Simulation summary

At the r2SCAN level, intermetallic SrNi2 (space group Fd-3m, no. 227) shows a density of 6.85 g/cm³, a cohesive energy of 3.60 eV/atom and a states at Fermi level of 0.83 per eV per atom.

According to PBE, SrScGe (space group I4/mmm) has a volume of 28 Å³ per atom.

At the PBE level, a (0001) slab of barium gold antimonide (BaAuSb) (space group P6_3/mmc, no. 194) shows a surface energy of 0.6 J/m².

At the DFT code (PBE) level, Os(0001) with a lattice strain of +1% (400 °C, 10000 Pa) shows a lowest exchange energy with the second layer of 0.00 eV, a barrier of O + H of 1.61 eV, a barrier of OH + H of 0.82 eV and a log10 of the cleaning time in seconds of -1.27.

At the HSE06 level, Y(SH)S (space group P2_1/m, no. 11) shows a computed band gap of 3.0 eV.

At the the study of doping limits (r2SCAN, against HSE06's band edges) level, Mg8B5N10I (space group Imma, no. 74) shows a n-type doping limit below the conduction-band bottom of -0.95 eV, a p-type doping limit above the valence-band top of 0.98 eV and a higher doping limit of 0.98 eV.

According to PBEsol, NbN on nitride planes Al·Al·Al·Al·Al·Al·Al·Al·Al·In·Al·Al on GaN at −2% strain, In in channel plane 3 (remark: planes in order from the GaN) has a sheet density of 13.2 10¹²/cm², a least buckling of a nitride plane of 0.59 Å, a depth of the electron gas of 5.77 Å and a subband splitting of 1.12 eV.

According to B3LYP-D3(BJ) saddle energies with OrbMol vibrations in Eyring rates, HF with O=C(O)C(Cl)(Cl)Cl at 250 °C and 3000 Pa (remark: the pressure is the additive's, beside 1,000 Pa of HF) has a helper's share of the nitride's rate of 0.85, a log10 of the nitride's etch rate in nm/min of -2.08 and a log10 of the selectivity for nitride of 3.61.

At the PBEsol, Reuss's bound at 300 K level, SrGa2B2O7 (space group Cmcm) shows a Reuss bulk modulus at 300 K by PBEsol of 82 GPa.

At the RPBE with the computational hydrogen electrode level, Ir/Pt(111) with an interlayer of Rh and +2% strain on the slab shows an overpotential of oxygen reduction of 1.08 V.

At the PBE level, the (221) surface of CeTa3 (space group Pm-3m) shows a surface energy of 0.9 J/m².

According to r2SCAN, the (110) surface of K2NiP (space group Cmcm) has a work function of 2.5 eV.

At the r2SCAN level, LaNiBC(1 1 0) (space group P4/nmm, no. 129) (non-spin-polarized) shows a surface energy of 1.2 J/m².

According to r2SCAN, a (1 1 0) slab of barium aluminum tantalum oxide (Ba2AlTaO6) (space group Fm-3m, no. 225) (alternative termination) (remark: may be polar) has a surface energy of 3.4 J/m².

At the r2SCAN+rVV10 level, palladium hafnium sulfide (PdHfS4) (space group P-3m1, no. 164) shows a computed band gap of 0.8 eV.

At the VASP (PBEsol with hybrid band edges) level, ZnSe, doped with 10^17.05 cm⁻³ Na, grown at 720 °C with anion share 1 shows an acceptor level of 0.0820 eV and a log10 of the compensating charge per cm³ of 16.64.